Computed values

| Formula | Symmetry | Functional | Result |
|---|---|---|---|
| BaTm6Ge7O24 | P21/m | r2SCAN shifted to the HSE06 gap | refractive index n (λ → ∞) 1.77; optical permittivity ε_opt 3.14; refractive index at 589 nm 1.79; Δn(λ → ∞) 0.022; optical birefringence at 589 nm 0.023; Abbe number 54 |
| tetragonal SrHfN2 | I-42d | r2SCAN shifted to the HSE06 gap | refractive index n (λ → ∞) 2.32; optical permittivity ε_opt 5.37; refractive index at 589 nm 2.42; Δn(λ → ∞) 0.040; optical birefringence at 589 nm 0.035; Abbe number 17 |
| monoclinic C9H12N2O5 | P2_1 | r2SCAN+rVV10 shifted to the HSE06 gap | refractive index n (λ → ∞) 1.74; optical permittivity ε_opt 3.03; refractive index at 589 nm 1.79; Δn(λ → ∞) 0.096; optical birefringence at 589 nm 0.095; Abbe number 19 |
| orthorhombic thallium lead iodide | Cmcm | r2SCAN+rVV10 shifted to the HSE06 gap | refractive index n (λ → ∞) 2.49; optical permittivity ε_opt 6.22; refractive index at 589 nm 2.71; Δn(λ → ∞) 0.083; optical birefringence at 589 nm 0.107; Abbe number 8.4 |
| trigonal lithium hexafluoroplumbate | P-31m | r2SCAN shifted to the HSE06 gap | refractive index n (λ → ∞) 1.56; optical permittivity ε_opt 2.43; refractive index at 589 nm 1.58; Δn(λ → ∞) 0.002; optical birefringence at 589 nm 0.002; Abbe number 45 |
| monoclinic TlSbB2O6 | Cc | r2SCAN shifted to the HSE06 gap | refractive index n (λ → ∞) 1.85; optical permittivity ε_opt 3.43; refractive index at 589 nm 1.89; Δn(λ → ∞) 0.058; optical birefringence at 589 nm 0.060; Abbe number 36 |
| C4H6FN3Zn | I-42d | r2SCAN+rVV10 shifted to the HSE06 gap | refractive index n (λ → ∞) 1.64; optical permittivity ε_opt 2.69; refractive index at 589 nm 1.66; Δn(λ → ∞) 0.017; optical birefringence at 589 nm 0.017; Abbe number 47 |
| monoclinic C13H13NO3S | P2_1 | r2SCAN+rVV10 shifted to the HSE06 gap | refractive index n (λ → ∞) 1.75; optical permittivity ε_opt 3.05; refractive index at 589 nm 1.79; Δn(λ → ∞) 0.069; optical birefringence at 589 nm 0.078; Abbe number 25 |
| Cs3NpO4(OH)2·3H2O | C2/c | r2SCAN shifted to the HSE06 gap | refractive index n (λ → ∞) 1.68; optical permittivity ε_opt 2.81; refractive index at 589 nm 1.70; Δn(λ → ∞) 0.128; optical birefringence at 589 nm 0.138; Abbe number 40 |
| monoclinic Tl3La2NdSe6 | C2/m | r2SCAN+rVV10 shifted to the HSE06 gap | refractive index n (λ → ∞) 2.66; optical permittivity ε_opt 7.08; refractive index at 589 nm 2.89; Δn(λ → ∞) 0.017; optical birefringence at 589 nm 0.021; direct absorption edge (α = 1 μm⁻¹) 2.91 eV |
| orthorhombic KPtPaS3 | Cmcm | r2SCAN shifted to the HSE06 gap | refractive index n (λ → ∞) 2.84; optical permittivity ε_opt 8.08; refractive index at 589 nm 3.75; Δn(λ → ∞) 0.726; optical birefringence at 589 nm 2.211; direct absorption edge (α = 1 μm⁻¹) 1.65 eV |
| orthorhombic ZnInON | Pca2_1 | r2SCAN shifted to the HSE06 gap | refractive index n (λ → ∞) 2.37; optical permittivity ε_opt 5.63; refractive index at 589 nm 2.43; Δn(λ → ∞) 0.080; optical birefringence at 589 nm 0.052; direct absorption edge (α = 1 μm⁻¹) 1.36 eV |